DFT results

Compound  Symmetry  Case  Theory  Remark  Result
Ba2Pd4CuSn3  P-4m2  Cs on the Ba site (Cs_{Ba}), sublattice concentration 1/8  r2SCAN+SOC  -  density of states within about 0.4 eV of the Fermi level 0.544 states/eV per atom
Mn3Fe2Pd2Ni3  P4mm  -  r2SCAN meta-GGA  -  density of states within about 0.4 eV of the Fermi level 0.539 states/eV per atom; spin polarisation near the Fermi level -52.24 %; largest spin moment on one atom 3.954 μB
Mg2Zr2Zn  -  (001)-oriented slab, ca. 10 Å thick, in the ordered crystal's own setting, outermost Mg sites occupied by Hg  DFT-LDA  -  density of states within about 0.2 eV of the Fermi level 0.693 states/eV per atom
chromium gallium carbide(11-20) surface  R-3m  film thickness 8.5 Å  HSE06 hybrid DFT  -  density of states within about 0.2 eV of the Fermi level 0.236 states/eV per atom; spin polarisation near the Fermi level -5.76 %; largest spin moment on one atom 2.760 μB
MgGa2SnO6  P-3m1  neutral Mg-on-Ga antisite, 40-atom cell, from the pure elements  PET-OMat-S (machine-learned potential)  doubtful: it relaxed to a cell whose proportions differ from the given one's by over 8%  defect formation energy 0.0 eV
Pt2Pd8Sn  C2/m  -  r2SCAN-L  doubtful: it includes the strain energy of another functional's geometry  energy of formation -0.2 eV per atom
ScZrNi2(110) surface  Fm-3m  film thickness 4.5 Å  GAM  -  surface energy 1.6 J/m²
LaYAgAl(110) surface  P4mm  film thickness 7.6 Å  r2SCAN meta-GGA  -  work function 3.2 eV
Sc3Pt2(10-10) surface  P-3m1  film thickness 11.8 Å  DFT-LDA  doubtful: it includes the strain energy of another functional's geometry  surface energy 1.9 J/m²
Ni4ZnO5  -  (001)-oriented slab, approximately 7 Å thick, {110} in cubic notation, with cobalt replacing the outermost nickel  PBEsol+U  -  net moment 1.0 μB per atom
Sc2MnS4  C2/m  Fe on the Mn site (Fe_{Mn}), sublattice concentration 1/4  DFT (PBEsol)  -  net spin moment of the cell 1 μB; largest spin moment on one atom 4.031 μB
ZrTi3N2  Amm2  neutral Ti vacancy (site 2 of 2), 24-atom cell, from the pure elements  AM05  doubtful: it includes the strain energy of another functional's geometry  defect formation energy 4.3 eV
Y5PtAu4  P4/mmm  -  HSE06 hybrid DFT  -  calculated band gap 0.0 eV
ordered W0.5Mo0.5Ge2  -  (110)-oriented slab, thickness ≈ 9 Å, Ti substituted for the outermost Mo  HSE06 hybrid DFT  -  calculated band gap 0.0 eV
Y4Ni2SiGe3  Cm  -  HSE06 hybrid DFT  doubtful: it includes the strain energy of another functional's geometry  energy of formation -0.9 eV per atom
SrNiIn4  Cmcm  (110) surface, 8.6 Å film  r2SCAN meta-GGA  -  mean distance to the nearest neighbour 2.783 Å; distance between the film's outermost nuclei 7.661 Å; shortest distance between two atoms 2.569 Å
Sb2SSeTe  C2/m  sheet, 1 layer  TM  -  electron affinity 4.6 eV
Ag3Zn3In(0001) surface  P63/m  film thickness 9.3 Å  HSE06 hybrid DFT  -  calculated band gap 0.0 eV
SrCa3Hf4Sb8  R-3m  -  DFT (PBEsol)  -  volume 27 Å³ per atom
Mn3Si4  I4/mmm  -  r2SCAN meta-GGA  -  lattice constant a 2.875 Å; lattice constant c 18.38 Å; density 6.059 g/cm³; mean distance to the nearest neighbour 2.364 Å; shortest distance between two atoms 2.315 Å
Na3Ag2AuC6  C2/m  -  HSE06 hybrid DFT  -  elastic Debye temperature 278.0 K
NaSnF2Br(001) surface  P21/m  film thickness 7.7 Å  MS0  -  calculated band gap 3.8 eV
WRh8  I4/mmm  -  r2SCAN meta-GGA  -  energy of formation -0.1 eV per atom
Sc5GaN6  C2/m  neutral N monovacancy (V_{N}) (site 2 of 2), 36 atoms per supercell, pure elements as reference  DFT (PBEsol)  -  defect formation energy 3.1 eV
LaYGeSe  R3m  neutral Se monovacancy (V_{Se}), 28 atoms per supercell, pure elements as reference  r2SCAN+SOC  doubtful: it includes the strain energy of another functional's geometry  defect formation energy 5.0 eV
Sr2Pt3Zn6  -  (10-10) film, about 13 Å thick (on the ordered crystal's own axes)  HSE06 hybrid DFT  -  work function 3.2 eV
Ba3Mg3Au6Zn2Cd  C2  -  DFT-LDA  doubtful: it includes the strain energy of another functional's geometry  energy of formation -0.5 eV per atom
ordered Hf0.6Ti0.4S2  -  two-dimensional crystal  vdW-DF  -  calculated widest gap near the Fermi level 0.632 eV; calculated gap between filled and empty levels 0.632 eV
CuAuB2S4  P1  -  DFT (PBEsol)  -  longitudinal speed of sound in a polycrystal 4.784 km/s; transverse speed of sound in a polycrystal 2.685 km/s; elastic Debye temperature 351.0 K
La2NiN2  I4/mmm  -  HSEsol  doubtful: the average over energy may be far from the value at the Fermi level itself, and can even change the other way  density of states within about 0.4 eV of the Fermi level 0.160 states/eV per atom
CrAl8(001) surface  I4/mmm  film thickness 5.9 Å  r2SCAN meta-GGA  -  mean distance to the nearest neighbour 2.771 Å; distance between the film's outermost nuclei 4.048 Å; shortest distance between two atoms 2.728 Å
Zr4AuIn3(110) surface  P4/mmm  film thickness 6.6 Å  HSE06 hybrid DFT  doubtful  density of states within about 0.2 eV of the Fermi level 0.695 states/eV per atom